Calculated properties

* TiCu2Al [P4mm]: PBEsol lattice constant a 2.919 Å, cell length c 6.289 Å, crystal density 6.259 g/cc, mean nearest-neighbour (NN) spacing 2.525 Å